Within rev-vdW-DF2, orthorhombic GaB3As4 [Imm2, orthorhombic] (under 3 GPa) is found to have a density of states within about 0.2 eV of the Fermi level of 0.121 states/eV per atom.
MgCdNi4O8 [F-43m] was studied in LDA, where its energy of formation equals -1.35 eV/atom.